Simulation summary

interstitial O near the interface of amorphous ZrO2 on amorphous Al2O3 (2.6 Å into the amorphous Al2O3 from interface 2, bonded to 2 Al + 1 O at charge +2, bonded to 3 Al at charge -2, Fermi level at the VBM of amorphous ZrO2, against O2 molecules) was studied in HSE06 (remark: one site in one model; the defect moves or rebonds away from this site; its depth differs with its charge; not checked against measurements), where its formation energy of the -1 charge state equals 3.34 eV.
A free-standing [100] nanowire (d = 0.97 nm) of Mo3Al (Pm-3n) (modeled as a periodic Al6Mo18 cell of 24 atoms) was studied in RPBE on rescaled r2SCAN geometries (remark: not checked against measurements), where its energy ΔE above the bulk crystalline phase (T = 0 K) equals 1.097 eV/atom and its energy relative to bulk, normalised to the nominal surface area (T = 0 K) equals 2.76 J/m^2.
an O vacancy near the interface of amorphous SiO2 on single-layer MoS2 (d = 7.5 Å from interface 1 into a-SiO2, local coordination 2 × Si) was studied in HSE06+D3(BJ) (remark: one site in one model; one charge is only metastable; this method missed its lab check; includes rebonding), where its total mass-weighted displacement, +1/0 equals 14.4 amu^½ Å.
Within rev-vdW-DF2, SiH3Br adsorbed on Sc/Si-terminated ScSi(010) (axes c < a < b) (remark: this method missed its lab check on binding energies; some starts fell apart, so it may be short-lived) is found to have a ΔG of adsorption at 200 °C and a pressure of 10 Pa, harmonic adsorbate model of -0.56 eV, a ΔG of adsorption at 300 °C and a pressure of 10 Pa, harmonic adsorbate model of -0.31 eV and a ΔG of adsorption at 400 °C and a pressure of 10 Pa, harmonic adsorbate model of -0.07 eV.
Nb diffusion along the (10-11)[1-210] symmetric tilt grain boundary in hcp Ru was studied in RPBE (remark: the same calculation in r2SCAN missed its lab check), where its energy barrier for migration along [1-210] of the pair formed by Nb on a Ru site and a Ru vacancy equals 1.78 eV and its energy barrier for migration along [10-1-2] of the pair formed by Nb on a Ru site and a Ru vacancy equals 2.44 eV.
Within r2SCAN-D4/SMD//B3LYP-D4 with 12 explicit outer waters, the aqueous equilibrium [Pt(C2HO4)(H2O)3]⁺ ⇌ [Pt(C2O4)(H2O)2] + H2O + H⁺ (ligand, in any protonation state: oxalate) (remark: the same calculation in ωB97M-V/SMD missed its lab check; the method's mean absolute error on like measurements is 2.6 log units) is found to have a pK_a at 25 °C of -5.2.
An O atom (bonded to 2 In and 2 Zn; 3.34 Å from the defect) at an O vacancy holding one H (charge +1; as H on metal; the missing O was bonded to 1 In and 3 Zn; nearest metals Zn at 1.8 Å, Zn at 1.8 Å, Zn at 2.0 Å, In at 2.4 Å and Ga at 3.6 Å) in a-In–Ga–Zn–O with cation ratio In:Ga:Zn = 1:1:4 was studied in r2SCAN (remark: such values missed their lab check; a learned potential made the glass), where its ¹⁷O quadrupolar coupling constant C_Q equals -1.76 MHz and its EFG asymmetry parameter η equals 0.44.
W(CO)6 on OH/H-terminated Ge(100)-(2×1), one of each per dimer, with the OH groups all on one side of the dimer row (0.78 intact molecules per nm²) was studied in r2SCAN+rVV10 (remark: not checked against measurements), where its electronic adsorption energy ΔE_ads, exothermic negative equals -0.58 eV.
Pt on Zn's site in wurtzite ZnO (P63mc) (neutral, 2 unpaired electrons, Pt relaxed off the site) was studied in r2SCAN, where its shortest Pt–O distance among the neighbors of Pt and of its initial site equals 2.05 Å, its distance r(Pt–O) to the 2nd nearest of the O atoms adjacent to Pt or to its site before relaxation equals 2.10 Å and its Pt–O distance (3rd to 4th nearest O among the neighbors of Pt and of its initial site) equals 2.26 Å.
The band of the antisymmetric C-H stretch of CH3 bonded to O (6 modes per cell) at the reacting site before the step O-Hf(OMe)3* + H2S → O-Hf(OMe)2(SH)* + MeOH (earlier: Hf(OMe)4 monomer binds at O-H and loses OMe as MeOH) on SiO2(101) (α-cristobalite, 4.9 single silanols/nm²) (slab model with a cell area of 1.6 nm²) was studied in PBEsol, where its average bond length for the stretching mode equals 1.106 Å.
interstitial Ru in amorphous Zn2SiO4 (in charge state 0, mean value across supercells) was studied in r2SCAN (remark: a learned potential made the glass; charge or spin leaves the guest in some cells; an electronic state is unsure), where its deformation energy of the glass at the diffusion transition state equals 2.79 eV.
Within r2SCAN on HSE06 geometries, a titanium–chlorine defect pair (Ti_Si–Cl_C) in 4H-SiC (4H polytype, charge -1, spin 1, on the quasi-cubic site of C and the quasi-cubic site of Si, about Cs symmetry, nucleus: Si with 4 C at 1.81 to 1.91 Å, 3.17 Å from the atom with the most spin, mean of 4 alike) (remark: the isotropic part lacks core polarization) is found to have a ²⁹Si isotropic hyperfine coupling constant of -11.2 MHz and an axial component b of the ²⁹Si hyperfine tensor (A∥ = a + 2b) of -0.57 MHz.